clean W(110) vs. amorphous SiO<sub>2</sub> with 4.1 OH/nm², initial uptake of methoxo(methyl)bis(methylcyclopentadienyl)hafnium after the inhibitor bis(dimethylamino)dimethylsilane (100 Pa; a full layer wherever it stays), under 10 Pa of precursor | transition-state theory on r2SCAN+rVV10 (no better than guessing on published processes) (remark: this method missed its lab check on sticking probabilities; first steps on ideal surfaces, not a film's selectivity; one patch of a glass that a learned potential made; the reference surface relaxed to a lower form; the slab has a lower form; this approach missed its lab check on selectivity; uptake on SiO2 may be too high; uptake on W(110) may be too high) | log10 of the uptake rate on W(110) over that on SiO2 (150 °C): 1.8 | log10 of the uptake rate on W(110) over that on SiO2 (250 °C): 1.0 | log10 of the uptake rate on W(110) over that on SiO2 (350 °C): 0.5